Computed values

Compound & Symmetry & Case & Functional & Remark & ω_max(Γ) [cm⁻¹] \\
\hline
SrCaRu2O6 & Imm2 & - & SevenNet-l3i5 (machine-learned potential) & without LO-TO splitting & 560 \\
GaS & - & isolated sheet & r2SCAN & without LO-TO splitting & 374 \\